We ran r2SCAN on Si substituting for Co at the Σ5 (310)[001] symmetric tilt grain boundary in fluorite CoSi2 (GB solute coverage = 1.12 atoms nm⁻²) (remark: not checked against measurements; a lower structure may exist) and found that its segregation energy from the same sort of site in bulk CoSi2 (negative if bound) (most stable site) is -1.24 eV.